Calculated properties

AsPO4 [Cmcm, orthorhombic] by DFT (r2SCAN) → electron effective mass 1.26 electron masses
BeGa2Te3Se [P1] by DFT (r2SCAN) (remark: doubtful) → electron effective mass 0.25 electron masses
LiCuTe [F-43m] by SG4 → electron effective mass 0.12 electron masses
CrBiO3 [R-3c, rhombohedral] by PBEsol+SOC (remark: not the ground state; doubtful: the gap is so narrow that the bands may be inverted) → electron effective mass 0.62 electron masses
Sn2Ge3S2Te3 [Cm] by DFT (r2SCAN) → electron effective mass 0.20 electron masses
ZnCd4Se2Te3 [R3m, rhombohedral] by AM05+U (remark: doubtful: the gap is so narrow that the bands may be inverted) → electron effective mass 0.05 electron masses
Rb3CsSb2F10 [Amm2, orthorhombic] by DFT (r2SCAN) → electron effective mass 1.15 electron masses
In4Al3PAs6 [R3m] by DFT (r2SCAN) → electron effective mass 0.07 electron masses
Cu2LiSbS4 [I-42m, tetragonal] by DFT (r2SCAN) → electron effective mass 0.15 electron masses
OsBeGe [I4mm, tetragonal] by LAK → electron effective mass 0.48 electron masses
PbOsVLi [F-43m, cubic] by MS-PBEl → electron effective mass 0.72 electron masses
KNaAu2Se2 [Amm2] by r²SCAN+D3(BJ) → electron effective mass 0.42 electron masses
HfCu2S3 [C2/m, monoclinic] by DFT (PBEsol) → electron effective mass 0.78 electron masses
LaAgSe2 [P2/m] by vdW-DF2 (remark: doubtful) → electron effective mass 0.40 electron masses
ZnSnO3 [Amm2] by revTPSS → electron effective mass 0.22 electron masses
SnLa2BaO6 [R3, rhombohedral] by HSEsol+SOC → electron effective mass 0.47 electron masses
Ga4C3 [R-3m, rhombohedral] by r²SCAN-L → electron effective mass 0.21 electron masses
Y6MoO12 [R-3] by HLE17 (remark: doubtful) → electron effective mass 7.39 electron masses
BaScAgS2Te [Cmcm] by vdW-DF → electron effective mass 0.96 electron masses
CaAlInO4 [P21/m] by r²SCAN+D4 → electron effective mass 0.37 electron masses
Cd3MgSe2Te2 [Amm2, orthorhombic] by DFT (PBEsol) → electron effective mass 0.08 electron masses
Sc2S2Se [Immm, orthorhombic] by DFT (r2SCAN) → electron effective mass 0.49 electron masses
Sr2Y2AgAuSe6 [Amm2] by DFT (r2SCAN) → electron effective mass 0.83 electron masses
Ba2ZnH6 [P-3m1] by WC → electron effective mass 0.37 electron masses
GaAl4As5 [Imm2] by DFT (PBEsol) (remark: doubtful) → electron effective mass 0.32 electron masses
NbAu3SeS2Te [Cm, monoclinic] by DFT (PBEsol) → electron effective mass 0.25 electron masses
GaInCdTe2S2 [P1, triclinic] by DFT (PBEsol) → electron effective mass 0.13 electron masses
AgBa2LiAs2 [P-6m2, hexagonal] by DFT (r2SCAN) (remark: doubtful) → electron effective mass 0.09 electron masses
TaZnLaCaO6 [Cm, monoclinic] by SG4 (remark: doubtful) → electron effective mass 1.20 electron masses
Y3GaAl2N6 [P3m1] by M06-SX → electron effective mass 0.26 electron masses
PbTiScNaO6 [R3, rhombohedral] by PBEsol+U (remark: doubtful) → electron effective mass 0.83 electron masses
KSeO4 [P-1, triclinic] by DFT-LDA → electron effective mass 1.32 electron masses